cadmium silicon phosphide (#160), (11-20) slab, film thickness 7.8 Å
functional: revPBE
ionisation energy: 4.99 eV